Calculated properties

cubic AgRu7 [Fm-3m, No. 225] / vdW-DF / cell volume per atom: 14.8 Å³ per atom
HfRe2S3Se2Te [Cm], -0.8% biaxial strain in the (001) plane / r2SCAN+rVV10 / cell volume per atom: 20.5 Å³ per atom